Within DFT-LDA, vacancy-compensated Pb-doped ZrO2 (monoclinic, P21/c) with 9.38% Pb on cation sites and 4.69% vacancies on O sites (relaxed lattice parameters and positions (zero stress), one Zr29Pb3O61 SQS, no configurational averaging) (remark: not checked against measurements) is found to have a computed VBM–CBM gap (counting any defect levels) of 2.75 eV.